[DFT (LDA)] V2In (I4/mmm, tetragonal): electronic DOS in a window of about ±0.4 eV centered on the Fermi energy = 0.909 states/eV per atom
[DFT (LDA)] Ta3Fe (Pm-3n, cubic), neutral Ta antisite on the Fe site, 32-site supercell: electronic DOS in a window of about ±0.4 eV centered on the Fermi energy = 0.829 states/eV per atom
[DFT-HSE06] Y5Ag (P4/mmm, tetragonal), substitutional Ta impurity at the Y site (site 1 of 3), substitution level 1/20: electronic DOS in a window of about ±0.4 eV centered on the Fermi energy = 1.034 states/eV per atom
[SCAN] NiAs-type AlAs (P63/mmc): electronic DOS in a window of about ±0.4 eV centered on the Fermi energy = 0.191 states/eV per atom
[DFT-r2SCAN] Sc4BiSbS2 (C2/c): electronic DOS in a window of about ±0.4 eV centered on the Fermi energy = 0.479 states/eV per atom, mixing enthalpy with respect to Pmmn Sc2SbS and Pmmn Sc2BiS = 1.522 meV per atom
[DFT-HSE06] TiW2NbSe8 (P-6m2, hexagonal), substitutional Sb impurity at the W site, substitution level 1/8 (remark: doubtful: the cells may differ in a second way, such as a distortion that only some of them made, so their differences needn't come from the stated change): electronic DOS in a window of about ±0.4 eV centered on the Fermi energy = 0.296 states/eV per atom
[OFR2] Y6NiSi2 (P-62m): electronic DOS in a window of about ±0.4 eV centered on the Fermi energy = 1.238 states/eV per atom
[optB88-vdW] TaW3S5Te3 (Pm, monoclinic), substitutional Br impurity at the S site (site 2 of 5), substitution level 1/10: electronic DOS in a window of about ±0.4 eV centered on the Fermi energy = 0.308 states/eV per atom
[DFT-r2SCAN] YCo3Ga2 (P6/mmm, hexagonal), substitutional La impurity at the Y site (6-fold site), substitution level 1/6: electronic DOS in a window of about ±0.4 eV centered on the Fermi energy = 0.675 states/eV per atom, near-E_F spin polarization = -35.94 %, net spin magnetization integrated over the cell = 20.97 Bohr magnetons, highest spin moment of any atom = 1.821 Bohr magnetons
[HISS] Cu4Zn8Sn (C2/m, monoclinic), substitutional Al impurity at the Zn site (14-fold site), substitution level 1/16: electronic DOS in a window of about ±0.4 eV centered on the Fermi energy = 0.242 states/eV per atom
[HISS] Au (Im-3m), Zn substituting for Au, 1 in 54 (remark: doubtful): electronic DOS in a window of about ±0.4 eV centered on the Fermi energy = 0.259 states/eV per atom
[r2SCAN+rVV10] ordered PtS0.25SeTe0.75 (Cm, monoclinic), neutral vacancy on the Se sublattice (site 4 of 4), 24-site supercell: electronic DOS in a window of about ±0.4 eV centered on the Fermi energy = 0.297 states/eV per atom
[DFT-PBEsol] Cu2C3S3 (P-1, triclinic), substitutional Pd impurity at the Cu site (site 3 of 3), substitution level 1/8: electronic DOS in a window of about ±0.4 eV centered on the Fermi energy = 0.265 states/eV per atom
[r2SCAN+SOC] Nb3WC4 (R-3m, rhombohedral): electronic DOS in a window of about ±0.4 eV centered on the Fermi energy = 0.365 states/eV per atom
[DFT-HSE06] CaZn4Ge3 (P4/mmm, tetragonal), substitutional Al impurity at the Ge site (5-fold site), substitution level 1/12: electronic DOS in a window of about ±0.4 eV centered on the Fermi energy = 0.153 states/eV per atom
[DFT-r2SCAN] Co2Al2Si (P-3m1, trigonal), substitutional Cd impurity at the Al site, substitution level 1/12: electronic DOS in a window of about ±0.4 eV centered on the Fermi energy = 0.583 states/eV per atom